| formula | space group | theory | remark | result | measured |
|---|---|---|---|---|---|
| In2GdO4 | R-3m | DFT-r2SCAN | the magnetic order is undecided | largest atom-resolved magnetic moment 6.87 Bohr magnetons; saturation magnetic polarisation Js 0.00 T; magnitude of the spin polarisation of the Fermi-level density of states 0.00 %; energetic preference for ferromagnetism over the lowest-lying alternative ordering -4 meV per magnetic atom | - |
| NiCuF6 | P-1 | r²SCAN+U | the magnetic order is undecided | largest atom-resolved magnetic moment 1.15 Bohr magnetons; saturation magnetic polarisation Js 0.00 T; energetic preference for ferromagnetism over the lowest-lying alternative ordering -62 meV per magnetic atom | - |
| Co7Ni | Fm-3m | DFT-r2SCAN | - | largest atom-resolved magnetic moment 1.98 Bohr magnetons; saturation magnetic polarisation Js 1.85 T; magnitude of the spin polarisation of the Fermi-level density of states 68 %; energetic preference for ferromagnetism over the lowest-lying alternative ordering 117 meV per magnetic atom | - |
| MnZrO3 | Pnma | r²SCAN+U | - | largest atom-resolved magnetic moment 4.17 Bohr magnetons; saturation magnetic polarisation Js 0.00 T; energetic preference for ferromagnetism over the lowest-lying alternative ordering -15 meV per magnetic atom | - |
| RbVO2 | Ima2 | r²SCAN+U | - | largest atom-resolved magnetic moment 1.41 Bohr magnetons; saturation magnetic polarisation Js 0.00 T; energetic preference for ferromagnetism over the lowest-lying alternative ordering -1 meV per magnetic atom | - |
| In3Fe5O12 | P63/mmc | r²SCAN+U | - | largest atom-resolved magnetic moment 4.06 Bohr magnetons; saturation magnetic polarisation Js 0.00 T; energetic preference for ferromagnetism over the lowest-lying alternative ordering -195 meV per magnetic atom | - |
| Ni2Sr2KO6 | P-1 | r²SCAN+U | - | largest atom-resolved magnetic moment 0.93 Bohr magnetons; saturation magnetic polarisation Js 0.08 T | - |
| RhScNiO5 | P21/c | DFT-HSE06 | - | largest atom-resolved magnetic moment 0.86 Bohr magnetons; saturation magnetic polarisation Js 0.00 T | - |
| AlAgCrWVTa | P4mm | DFT-r2SCAN | - | largest atom-resolved magnetic moment 2.92 Bohr magnetons; saturation magnetic polarisation Js 0.03 T; magnitude of the spin polarisation of the Fermi-level density of states 8 % | - |
| V2SrO5 | Cccm | r²SCAN+U | - | largest atom-resolved magnetic moment 1.49 Bohr magnetons; saturation magnetic polarisation Js 0.19 T; energetic preference for ferromagnetism over the lowest-lying alternative ordering 1 meV per magnetic atom | - |
| Fe8Cu3GeO16 | P-4m2 | r²SCAN+U | the magnetic order is undecided | largest atom-resolved magnetic moment 3.94 Bohr magnetons; saturation magnetic polarisation Js 0.04 T; magnitude of the spin polarisation of the Fermi-level density of states 100 %; energetic preference for ferromagnetism over the lowest-lying alternative ordering -39 meV per magnetic atom | - |
| IrBa3O5 | Pnnm | r²SCAN+rVV10 | - | largest atom-resolved magnetic moment 0.44 Bohr magnetons; saturation magnetic polarisation Js 0.08 T; magnitude of the spin polarisation of the Fermi-level density of states 63 %; energetic preference for ferromagnetism over the lowest-lying alternative ordering 4 meV per magnetic atom | - |
| Y2TiN2 | P63/mmc | DFT-r2SCAN | - | largest atom-resolved magnetic moment 0.13 Bohr magnetons; saturation magnetic polarisation Js 0.19 T; magnitude of the spin polarisation of the Fermi-level density of states 26 % | - |
| NbNiF8 | P1 | r²SCAN+U+rVV10 | the magnetic order is undecided | largest atom-resolved magnetic moment 1.68 Bohr magnetons; saturation magnetic polarisation Js 0.09 T; energetic preference for ferromagnetism over the lowest-lying alternative ordering 0.0 meV per magnetic atom | - |
| MoBr2 | P21/c | r²SCAN+U+rVV10 | - | largest atom-resolved magnetic moment 3.03 Bohr magnetons; saturation magnetic polarisation Js 0.52 T; energetic preference for ferromagnetism over the lowest-lying alternative ordering 7 meV per magnetic atom | - |
| quadruple perovskite Fe4Cu3CaO12 | Im-3 | r²SCAN+U | - | largest atom-resolved magnetic moment 3.82 Bohr magnetons; saturation magnetic polarisation Js 0.00 T; magnitude of the spin polarisation of the Fermi-level density of states 0.00 %; energetic preference for ferromagnetism over the lowest-lying alternative ordering -31 meV per magnetic atom | - |
| NbCu2O4F | P21/c | DFT-r2SCAN | the magnetic order is undecided | largest atom-resolved magnetic moment 0.69 Bohr magnetons; saturation magnetic polarisation Js 0.13 T; energetic preference for ferromagnetism over the lowest-lying alternative ordering -19 meV per magnetic atom | - |
| Zn5Ta3Ba | P6/mmm | DFT-r2SCAN | the magnetic order is undecided | largest atom-resolved magnetic moment 0.20 Bohr magnetons; saturation magnetic polarisation Js 0.02 T; magnitude of the spin polarisation of the Fermi-level density of states 5 %; energetic preference for ferromagnetism over the lowest-lying alternative ordering 0.0 meV per magnetic atom | - |
| Sc7Si3 | Pnma | DFT-r2SCAN | the magnetic order is undecided | largest atom-resolved magnetic moment 0.15 Bohr magnetons; saturation magnetic polarisation Js 0.04 T; magnitude of the spin polarisation of the Fermi-level density of states 30 %; energetic preference for ferromagnetism over the lowest-lying alternative ordering 0.0 meV per magnetic atom | - |
| V2Al2O7 | C2/c | DFT-HSE06 | the magnetic order is undecided | largest atom-resolved magnetic moment 0.73 Bohr magnetons; saturation magnetic polarisation Js 0.19 T; energetic preference for ferromagnetism over the lowest-lying alternative ordering -1 meV per magnetic atom | - |
| BeBa4Li4B29 | P4mm | DFT-r2SCAN | the magnetic order is undecided | largest atom-resolved magnetic moment 0.07 Bohr magnetons; saturation magnetic polarisation Js 0.02 T; magnitude of the spin polarisation of the Fermi-level density of states 9 % | - |
| Co2Mo2Zr3Si2 | P21/m | DFT-r2SCAN | the magnetic order is undecided | largest atom-resolved magnetic moment 1.30 Bohr magnetons; saturation magnetic polarisation Js 0.18 T; magnitude of the spin polarisation of the Fermi-level density of states 1 %; energetic preference for ferromagnetism over the lowest-lying alternative ordering 0.0 meV per magnetic atom | - |
| NiYLaS5 | C2/m | r²SCAN+rVV10 | - | largest atom-resolved magnetic moment 1.31 Bohr magnetons; saturation magnetic polarisation Js 0.00 T; energetic preference for ferromagnetism over the lowest-lying alternative ordering -69 meV per magnetic atom | - |
| MoF3 | Pm-3m | r²SCAN+U | - | largest atom-resolved magnetic moment 1.74 Bohr magnetons; saturation magnetic polarisation Js 0.00 T; energetic preference for ferromagnetism over the lowest-lying alternative ordering -91 meV per magnetic atom | MoF3 (rhombohedral VF3 type, R-3c): ordered moment = 3 μB (for Mo, approximate, neutron diffraction) |